PbGeTe4 (I422), +1% biaxial strain in the (001) plane
functional: r²SCAN
calculated electronic band gap: 0.00 eV